| formula | symmetry | case | method | remark | result |
|---|---|---|---|---|---|
| C5H4N2O3Se2 | P-1 | at the lattice parameters of C5H4N2O3S2 | r2SCAN+D3(BJ)-ATM | - | CBM effective mass 2.33 m_0 |
| Hf2VW3 | P4/mmm | - | MACE-MPA-0 (machine-learned potential) | - | C44 36.08 GPa; polycrystalline Poisson's ratio ν (Hill average) 0.384; longitudinal sound velocity vl (polycrystalline) 4.118 km s⁻¹; shear sound speed (polycrystalline) 1.789 km s⁻¹; Debye temperature (elastic) 231.8 K |
| ZnCuS2O8 | C2/m | (001) biaxial strain, ε = +1.5% | HISS | - | net spin moment 0.1 μ_B/atom |
| WAlS4 (tungsten aluminum sulfide) | Cmmm | - | r2SCAN+rVV10 | - | DOS within ~0.2 eV of EF 0.573 states/eV per atom |
| CoGaAl | P42/mmc | +2% uniaxial strain along [001] | TM | - | DOS within ~0.2 eV of EF 0.517 states/eV per atom; energy relative to the unstrained structure 6.016 meV/atom; tension-positive uniaxial stress 5.468 GPa |
| COTe | R3m | +2% [11-20] uniaxial strain, lateral dimensions fixed | rVV10 | doubtful: the differences between the cells may be largely numerical noise or rounding | lowest Γ-point phonon frequency excluding acoustic modes (imaginary reported as negative) 77.61 cm⁻¹ |
| PbCdSn2S4 (lead cadmium tin sulfide) | P2/m | - | r²SCAN | - | formation energy -0.5 eV/atom |
| Fe2InGa3Se8 | C2 | spins ferromagnetic | rev-vdW-DF2 | - | DOS within ~0.4 eV of EF 0.386 states/eV per atom; spin polarization near the Fermi level -82.71 %; max. atomic spin moment ms 3.156 μ_B |
| AgYPo2 | Fd-3m | - | DFT-LDA | doubtful: it includes the strain energy of another functional's geometry | relative energy E_rel (reference: R-3m ordering) 1.763 meV/atom |
| WCoCu4 intermetallic | F-43m | - | PBEsol+SOC | - | DOS within ~0.2 eV of EF 0.579 states/eV per atom; max. atomic spin moment ms 0.819 μ_B; largest orbital moment magnitude on any atom 0.079 μ_B |
| SbO2IF8 | P21/c | at 6 GPa | r2SCAN+D3(BJ) | - | lowest Γ-point phonon frequency excluding acoustic modes (imaginary reported as negative) 65.98 cm⁻¹ |
| Mo5Ru3Ni2 intermetallic | Cm | - | PET-OMat-S (machine-learned potential) | - | lowest Γ-point phonon frequency excluding acoustic modes (imaginary reported as negative) -110.4 cm⁻¹ |